With HSE, we obtain for interstitial oxygen near the interface between amorphous La2O3 and the underlying amorphous SiO2 (3.3 Å from interface 1 in a-La2O3, coordinated by 3 La and 1 O in the 0 charge state and by 4 La in the -2 charge state) (remark: one site in one model; a metastable level; the defect moves or rebonds away from this site; this method missed its lab check) a (0/-1) charge transition level above the a-La2O3 VBM of 2.32 eV, an E_c − E(0/-1), amorphous La2O3 of 2.40 eV, a (0/-1) charge transition level above the a-SiO2 VBM of 4.43 eV and an E_c − E(0/-1), amorphous SiO2 of 3.04 eV.
Calculations on an O vacancy near the interface of amorphous La2O3 on amorphous HfO2 (2.3 Å into the amorphous La2O3 from interface 1, at a site bonded to 4 La) with HISS (remark: one site in one model; the glass itself may hold the carrier; the same calculation in HSE06 missed its lab check) yield a (0/-1) charge transition level above the a-La2O3 VBM of 4.58 eV.